Simulation summary

r2SCAN+rVV10 run on BiMnSe2 (R-3m) finished: ⟨V_Bader⟩(Bi) = 33.7 Å³, ⟨V_Bader⟩(Mn) = 10.7 Å³, ⟨V_Bader⟩(Se) = 27.4 Å³
r2SCAN+rVV10 run on C15H9BrN2O (P-1) finished: cell volume per atom = 11 Å³/atom
HSE run on SrCa2MnCl8 (P2/m) finished: largest magnitude of the magnetisation integrated over one Mn-centred atomic sphere = 4.52 μ_B
r²SCAN run on Au3InGa7 (R-3c) finished: unscreened Drude plasma frequency ħω_p = 5.03 eV, minimum unscreened plasma energy over polarizations = 4.97 eV, energy of the lowest-lying plasmon = 13.89 eV, quasi-static Q_LSPR (−ε1/ε2) at 633 nm = 0.78, total solar absorptance of an opaque surface = 24 %, visible light transmission (VLT) through a 10 nm film = 13 %
HSE run on Sr2GdUO6 (Fm-3m) finished: calculated minimum direct band gap = 3.31 eV
r2SCAN+U shifted to the HSE06 gap run on Li4NiSeO6 (C2) finished: index of refraction at 589 nm for light polarized perpendicular to the ab-plane = 1.85, na(589 nm) = 1.89, index of refraction along b at a wavelength of 589 nm = 1.90
r²SCAN run on Sc6PtSe2 (P-62m) finished: formation enthalpy = -1.1 eV atom⁻¹
r²SCAN run on SrPd4Bi2 (P42/mnm) finished: Pd 4d orbital occupancy per atom = 9.4, band center ε_4d − EF of occupied Pd states = -2.71 eV, Bi 6s orbital occupancy per atom = 1.7, band center ε_6s − EF of occupied Bi states = -11.39 eV, Bi 6p orbital occupancy per atom = 3.6, band center ε_6p − EF of occupied Bi states = -3.19 eV